DFT results

compound, system, method, remark, Si 2p core-level shift relative to the same atom in the defect-free structure [eV]
SiO2/Si(001) under 1.5% biaxial tension, Si atom (bonded to 3 Si at 2.36 to 2.49 Å; 2.1 Å from the defect's centre; 8.6 Å into the Si from the interface) at a Si vacancy (charge 0; 7.6 Å into the Si from the interface) in a stack, HSE06 ΔSCF, atoms' shifts narrowly missed their lab check; one small model of the interface; the frozen core made Si's shifts 12% too large in test molecules, 0.05